DFT results

r2SCAN+rVV10 run on monoclinic B1 F3 N4 S4 [P21/c, monoclinic] finished: E_f = -0.69 eV/atom